[r2SCAN molecular dynamics] (110)-oriented tungsten with 1.2 × 10¹⁴ chlorine atoms/cm² added to its bare surface, recoil ejection of Cl from the surface, 4.43 eV primary knock-on atom Cl in the topmost position, 3 Cl–W bonds to the slab, directed along the normal toward vacuum, 0.85 nm² cell, 0 K, one simulation: maximum restoring force on the Cl atom = 2.08 eV/Å, Cl height change z − z_0 at the peak restoring force = 0.77 Å, polar ejection angle θ as the Cl clears the surface = 5 deg, parallel kinetic energy E_∥ of Cl on clearing the surface = 0.00 eV, slab KE as Cl clears the surface = 0.05 eV, displacement of the most displaced slab atom as the chlorine atom clears the surface = 0.13 Å
[r2SCAN+rVV10] H-free a-SiO_xC_y with 9 at.% C (cell composition Si₄₂C₁₀O₆₄), reaction Si-O + H2 → Si-H + H-O of one molecule with one Si-O bond, before the molecule approaches to attack Si with 4 O neighbours, at one 1.67 Å bond chosen for a low-lying transition state, the departing O joined to 2 Si at 158° to the bond (remark: the glass is a bond-switching model): partial charge of the attacked silicon from Bader analysis = 3.26 e, q_Bader(leaving O) = -1.63 e
[r2SCAN+rVV10] tetragonal (P42/nmc) HfO2 with Cr on 18.8% of the cation sites and compensating vacancies on 4.69% of the O sites, stress-free, one quasi-random Hf26Cr6O61 cell (remark: not checked against measurements; the tetragonal cell is distorted, and is tetragonal only on average): VRH bulk modulus = 196 GPa, Hill-averaged shear modulus = 82 GPa
[HSE06-D3(BJ)//r2SCAN+rVV10] Si(001)-(2×1) with no spectator adsorbates around the reaction site, reaction Ge2H5* → GeH2* + GeH3* (decomposition of an adsorbed fragment; the group's GeH3 moves to a surface Si atom that is bonded to its site, and its Ge atom bonds to a surface Si atom that is bonded to its site) at neighbouring atoms of two dimers in one row (Si-Ge2H5 and Si-H), periodic surface cell, 2.36 nm² (remark: r2SCAN+rVV10 missed its lab check on barriers; a state with two lone dangling bonds may have a lower, spin-polarized form): ΔE‡ = 0.47 eV, reverse barrier = 0.69 eV
[ωB97M-V//ωB97X-D3(BJ)] gas-phase dissociative electron attachment e⁻ + InHEt2 → InEt2 + H⁻ (remark: not checked against measurements): thermochemical threshold at 0 K = 2.26 eV
[a collision-limit estimate on CCSD(T)//PBE0-D3(BJ) with Lindemann falloff] gas-phase reaction cyclo[C(CCH)CHCHCHCHCH] → cyclo[C(CCH)CHCHCCHCH] + H (remark: not checked against measurements): log₁₀ k_ub (s⁻¹), upper bound at T = 300 °C and p(N₂) = 100 Pa = -26.1
[r2SCAN-D4/SMD//B3LYP-D4 with 12 explicit outer waters] acid ionization [Hf(C₆H₅O₇)(OH)(H₂O)₃](aq) ⇌ H⁺(aq) + [Hf(C₆H₅O₇)(OH)₂(H₂O)₂]⁻(aq), ligand, in any protonation state: citrate (remark: the same calculation in ωB97M-V/SMD missed its lab check; the method's mean absolute error on like measurements is 2.6 log units): pKa (25 °C) = 5.6
[r2SCAN+rVV10] Ag adatom on a free-standing 1H-WS₂ monolayer with a V_S2 column vacancy (top and bottom S of the same column missing), where the atom settles on the sheet (remark: this method missed its lab check): normal distance to the central plane of the 2D layer = 2.25 Å
[ωB97M-V//ωB97X-D3(BJ)] gas-phase ion-pair dissociation e⁻ + SiH₂F → SiHF⁺ + H⁻ + e⁻ (remark: not checked against measurements): thermochemical threshold at 0 K = 11.00 eV
[detailed balance with unit sticking on r2SCAN+rVV10//rev-vdW-DF2] CH2CNH adsorbed on Rh(111) (remark: the same calculation in rev-vdW-DF2 missed its lab check on binding energies; the slab's lower magnetic state isn't used): log10(k_des/s⁻¹) at 200 °C = -9.6, log10(k_des/s⁻¹) at 300 °C = -4.8, log10(k_des/s⁻¹) at 400 °C = -1.3
[PBE0-D3(BJ)//ωB97X-D3(BJ)] gaseous TaOCl3, name: trichlorooxotantalum (remark: not checked against measurements): vertical ionization energy = 11.60 eV, AIE = 11.19 eV, E(neutral) − E(anion) with both at the neutral equilibrium geometry = 1.22 eV, adiabatic electron affinity = 1.55 eV, first VDE of the corresponding monoanion = 2.17 eV
[r2SCAN-D4//ωB97X-D3(BJ)] the gas-phase dissociation Si2HCl5 → SiCl3SiHCl + Cl, parent molecule: pentachlorodisilane (remark: not checked against measurements): bond dissociation energy at 0 K = 4.48 eV
[LC-ωPBE] O3≡Ge• dangling bond near the GeO₂/Ge(111) interface, 5.9 Å into the amorphous GeO2 from interface 2, total charge 0, reaction: Ge• + H2 → Ge-H + H (remark: one path at one site in one model; not checked against measurements): initial-state energy relative to the isolated neutral dangling bond and gas-phase H₂ = 0.01 eV, apparent activation energy relative to the separated neutral dangling bond and gas-phase H₂ = 1.03 eV, energy of the final state with respect to the neutral dangling bond plus free H₂ = 0.84 eV, total-energy change from separated reactants to separated products = 0.77 eV
[RPBE//rev-vdW-DF2] reaction Ti(CH3CH(CH3)O)3(CH3C(CH3)O)* → Ti(CH3CH(CH3)O)3* + CH3C(CH3)O* on Si-terminated C49-TiSi2(021) (axes a < c < b) (remark: this method puts whole depositions too far uphill; the surface itself rearranges): ΔE_r (each adsorbed species calculated separately) = 0.25 eV
[DFT-PBEsol] TiGeSb (space group P4/nmm), r2SCAN-optimized geometry: average Fermi velocity = 5.34 ×10⁵ m/s
[HSE06 ΔSCF on r2SCAN geometries] α-Al₂O₃, V_Al-Si_Al, charge -2, atom: Si with 6 O at 1.76 to 1.87 Å, part of the defect (remark: such values missed their lab check; the frozen core may make Si's shifts 10 to 20% too large): Si 2p binding energy minus that of silicon substituting for aluminum in charge state +1 = -1.50 eV
[DFT-r2SCAN] wurtzite GaN (space group P6₃mc), Fᵢ-V_Ga, charge state -2 (remark: such values missed their lab check, which had only other elements): mean initial-state Ga 2p binding energy shift of 2 atoms at 3.9 Å from the defect centre, relative to the pristine crystal = -1.15 eV
[ωB97M-V//ωB97X-D3(BJ)] unimolecular decomposition of isolated WS⁺ to W and S⁺ (remark: not checked against measurements; includes a large, rough spin-orbit shift; a ground state's spin is unsure): D(0 K) = 7.84 eV
[DFT-r2SCAN] F on O's site in amorphous InGaZnO4, charge +1, as a fluoride ion, with F bonded to Ga at 1.87 Å, In at 2.22 Å (remark: a learned potential made the glass): highest harmonic vibrational frequency of the defect atoms (host fixed) = 437 1/cm, net charge on that F (Bader partitioning) = -0.77 e
[rev-vdW-DF2] reaction Ti(CH3NCH2)(N(CH3)2)3* → Ti(N(CH3)2)3* + CH3NCH2* on Al-terminated Al3Ti(110) (remark: this method puts whole depositions too far uphill): ΔE_r (each adsorbed species calculated separately) = -0.63 eV
[DFT-r2SCAN] indium gallium oxide (amorphous, 1 In per 5 Ga), In atom (neighbours O at 2.06, 2.08, 2.11 and 2.39 Å; nearest metal Ga at 2.97 Å; 5.2 Å from the defect) at an O vacancy holding one H (charge 0; as H on metal; the missing O was bonded to 3 Ga; nearest metals Ga at 1.8 Å, Ga at 1.8 Å, Ga at 2.4 Å, Ga at 3.4 Å and Ga at 3.5 Å) (remark: a learned potential made the glass; this form is never the stable one in HSE06): l = 0 component of the spin population in the atom's PAW augmentation sphere = 0.058 electrons, p-electron spin moment of the atom within its PAW sphere = 0.053 electrons, spin-up minus spin-down d occupation in the atom's PAW sphere = 0.011 electrons
[DFT-PBEsol] perovskite-phase BaZrO₃ with Ca occupying 1 of the Ba sites in 8 formula units, stress-free, space group Pm (remark: not checked against measurements): softest optical mode frequency at Γ (40 atoms per cell, LO-TO splitting not included) = 45 1/cm, highest Γ-point optical phonon frequency (40-atom cell, without LO-TO splitting) = 786 1/cm
[rev-vdW-DF2//r2SCAN+rVV10] Zr(NMe2)4 adsorbed on Si0.5Ge0.5(100)-(2×1), with one H on each dimer atom, undissociated, 0.82 molecules/nm² (remark: not checked against measurements; one random arrangement of the alloy): adsorption energy (negative if bound) = -0.62 eV
[r2SCAN on r2SCAN+rVV10 geometries] slab model of the orthorhombic Pca21 ZrO₂ (110) surface (free-standing, 8 cation layers), polar axis along c, 2 H₂O adsorbed on each surface per 37 Å² cell (remark: not checked against measurements; sensitive to the arrangement of H): magnitude of the vacuum-level step across the film = 0.01 eV